{"formula": "the reaction cyclo[C(CH(CH3)2)CHCH2C(CH3)CHCH]* → cymene* + H* on Ru(0001)", "case": "cymene: p-cymene", "xc": "RPBE//rev-vdW-DF2", "remark": "not checked against measurements", "reaction energy with each species adsorbed separately [eV]": -0.63}
{"formula": "amorphous SiO2 with 4.1 OH per nm²", "case": "reaction [CHO2]* + Ru(tmm)(CO)3 → [CHO2]Ru(tmm)(CO)2* + CO (Ru(tmm)(CO)3 = tricarbonyl(trimethylenemethane)ruthenium) at a full inhibitor layer of HCOOH (bound by HCOOH + OH* → CHO2* + H2O; 4.1 per nm²), less one molecule per cell,, 1.45 nm² cell", "xc": "ωB97M-V//r2SCAN+rVV10", "remark": "not checked against measurements; one patch of a glass that a learned potential made; the slab has a lower form", "ΔE_rxn (separated reactants → adsorbed products) [eV]": 0.42, "reaction energy including product desorption, relative to the separated reactants [eV]": 0.56}
{"formula": "Cu(111) (clean surface)", "case": "reaction HfCp(NMe2)3 → Hf(C5H5)(NMe2)2* + NMe2* (HfCp(NMe2)3 = (cyclopentadienyl)tris(dimethylamido)hafnium) at a full inhibitor layer of pyrrole (bound by pyrrole → C4H4N* + ½ H2; 4.0 per nm²), less one molecule per cell,, 1.48 nm² surface unit cell", "xc": "rev-vdW-DF2//r2SCAN+rVV10", "remark": "not checked against measurements; a surface atom is drawn up, over an unknown barrier; the inhibitors move aside, over an unknown barrier", "ΔE_rxn (separated reactants → adsorbed products) [eV]": -0.16}
{"formula": "TiN(111), with a full layer of O in the places of the next N, and H on one O in three", "case": "reaction O-H* + Hf(NMe2)4 → O-Hf(NMe2)3* + HNMe2 (first ligand exchange), surface cell area 0.93 nm²", "xc": "RPBE//r2SCAN+rVV10", "remark": "not checked against measurements; other bonds change too", "E_rxn (separated products vs. separated reactants) [eV]": -1.26, "product-complex energy relative to the separated reactants (products adsorbed, not yet desorbed) [eV]": 0.25}